DFT results

[PBEsol] hexagonal MoPb2 [P6222], (0001) facet, thickness t = 7.6 Å: mean distance to the nearest neighbour = 2.762 Å, distance between the film's outermost nuclei = 5.692 Å, shortest distance between two atoms = 2.405 Å
[PBEsol] NiAs-type NiBi [P63/mmc], (10-10) facet, thickness t = 3.6 Å: mean distance to the nearest neighbour = 2.608 Å, distance between the film's outermost nuclei = 2.069 Å, shortest distance between two atoms = 2.581 Å
[PBE] rhombohedral InGaAsSb [R3m], (11-20) facet, thickness t = 4.4 Å: mean distance to the nearest neighbour = 2.551 Å, distance between the film's outermost nuclei = 2.840 Å, shortest distance between two atoms = 2.472 Å
[r2SCAN] HfSn3S6Se2, sheet: mean distance to the nearest neighbour = 2.560 Å, height between the outermost atoms = 3.270 Å, lattice constant a = 7.433 Å, lattice constant b = 25.66 Å, mean distance from Sn to its 6 nearest neighbours = 2.610 Å, mean distance from Hf to its 6 nearest neighbours = 2.602 Å
[PBEsol] AgGaNBr [R3m], (11-20) surface, 10.0 Å film: mean distance to the nearest neighbour = 2.090 Å, distance between the film's outermost nuclei = 11.76 Å, shortest distance between two atoms = 1.851 Å
[PBE] orthorhombic TaNb2CN2 [Immm], (001) facet, thickness t = 14.2 Å: mean distance to the nearest neighbour = 2.156 Å, distance between the film's outermost nuclei = 12.49 Å, shortest distance between two atoms = 2.078 Å
[PBE] MoP, (11-20) film, about 10 Å thick, with N for the outermost P: mean distance to the nearest neighbour = 2.265 Å, height between the outermost atoms = 7.448 Å, distance from a replaced site to the nearest atom of the rest of the film = 1.974 Å
[PBEsol] tetragonal MgCd4Se2Te3 [I-4m2], (100) facet, thickness t = 6.7 Å: mean distance to the nearest neighbour = 2.673 Å, distance between the film's outermost nuclei = 5.029 Å, shortest distance between two atoms = 2.540 Å
[PBE] TiCrP [P-62m], (10-10) surface, 11.1 Å film (remark: doubtful): mean distance to the nearest neighbour = 2.393 Å, distance between the film's outermost nuclei = 9.704 Å, shortest distance between two atoms = 2.276 Å
[PBEsol] orthorhombic NaO4Cl, (001) facet, thickness t = 7.1 Å: mean distance to the nearest neighbour = 1.605 Å, distance between the film's outermost nuclei = 5.985 Å, shortest distance between two atoms = 1.443 Å
[PBEsol] rhombohedral PtAu [R-3m], (10-10) facet, thickness t = 5.7 Å: mean distance to the nearest neighbour = 2.712 Å, distance between the film's outermost nuclei = 4.622 Å, shortest distance between two atoms = 2.623 Å
[r2SCAN] trigonal Cd2SeTe [P3m1], (11-20) facet, thickness t = 4.4 Å: mean distance to the nearest neighbour = 2.633 Å, distance between the film's outermost nuclei = 2.997 Å, shortest distance between two atoms = 2.584 Å
[PBEsol] monoclinic MoP4 [C2/c], (001) facet, thickness t = 10.8 Å: mean distance to the nearest neighbour = 2.225 Å, distance between the film's outermost nuclei = 9.126 Å, shortest distance between two atoms = 2.186 Å
[PBEsol] trigonal Cu2Al3 [P-3m1], (0001) facet, thickness t = 15.0 Å: mean distance to the nearest neighbour = 2.470 Å, distance between the film's outermost nuclei = 13.54 Å, shortest distance between two atoms = 2.421 Å
[r2SCAN] monoclinic Ag2CuAl [Cm], (010) facet, thickness t = 5.9 Å: mean distance to the nearest neighbour = 2.523 Å, distance between the film's outermost nuclei = 4.282 Å, shortest distance between two atoms = 2.405 Å
[PBE] NiGe, slab model of the (010) surface, ca. 10 Å thick, outermost nickel exchanged for platinum: mean distance to the nearest neighbour = 2.405 Å, height between the outermost atoms = 8.808 Å, distance from a replaced site to the nearest atom of the rest of the film = 2.422 Å
[PBEsol] HgZnSSe [P3m1], (11-20) surface, 6.0 Å film: mean distance to the nearest neighbour = 2.377 Å, distance between the film's outermost nuclei = 4.681 Å, shortest distance between two atoms = 2.265 Å
[PBEsol] Ru2P [Pnma], (010) surface, 3.8 Å film: mean distance to the nearest neighbour = 2.325 Å, distance between the film's outermost nuclei = 1.927 Å, shortest distance between two atoms = 2.317 Å
[LDA] orthorhombic Al3P2As [Imm2], (100) facet, thickness t = 5.8 Å: mean distance to the nearest neighbour = 2.348 Å, distance between the film's outermost nuclei = 4.420 Å, shortest distance between two atoms = 2.313 Å
[PBEsol] monoclinic ScCu3In2O6 [C2/m], (010) facet, thickness t = 4.9 Å: mean distance to the nearest neighbour = 1.873 Å, distance between the film's outermost nuclei = 3.117 Å, shortest distance between two atoms = 1.783 Å
[PBEsol] orthorhombic HfTa2Ge2Si4 [C222], (001) facet, thickness t = 13.4 Å: mean distance to the nearest neighbour = 2.610 Å, distance between the film's outermost nuclei = 11.42 Å, shortest distance between two atoms = 2.570 Å
[PBE] Mn2AlSb, slab model of the (100) surface, about 10 Å thick, orientation given in the ordered crystal's axes, with arsenic in place of the outermost antimony: mean distance to the nearest neighbour = 2.540 Å, height between the outermost atoms = 8.126 Å, distance from a replaced site to the nearest atom of the rest of the film = 2.539 Å
[PBE] monoclinic Nb2AsP [Cm], (010) facet, thickness t = 8.5 Å: mean distance to the nearest neighbour = 2.496 Å, distance between the film's outermost nuclei = 7.038 Å, shortest distance between two atoms = 2.407 Å
[PBE] Y2Sc2InN5 [C2/m], (100) surface, 19.2 Å film: mean distance to the nearest neighbour = 2.234 Å, distance between the film's outermost nuclei = 17.83 Å, shortest distance between two atoms = 2.016 Å